At the RPBE on r2SCAN geometries level, diffusion of interstitial molybdenum in Ta5N6 (tantalum nitride) (P6_3/mcm, #193) (remark: not checked against measurements; a lower path may be missing; may be a little too low, as the path may rely on the cell's periodic images) shows a migration barrier (within the (001) plane) of 3.72 eV, a upper bound on the migration barrier (in all three dimensions) of 6.19 eV and a solution energy at the highest saddle (against bulk Mo) of 6.62 eV.